DFT results

Si(110) with H termination away from the reaction site, reaction SnH3* → SnH* + H2(g) (elimination from an adsorbed fragment; the group's H leaves with one of its own H atoms) at two bonded surface atoms (Ge-SnH3 and Ge-H), 1.25 nm² cell
functional: r2SCAN+rVV10
remark: the surface rearranged as it relaxed
TS distance between the two H atoms that become bonded: 1.21 Å
TS bond length of the shorter of the two Sn–H bonds that are cleaved: 1.85 Å
transition-state interatomic distance of the Sn–H bond broken in the reaction, larger of two values: 1.98 Å
lower bound on the TS imaginary frequency: 1059 1/cm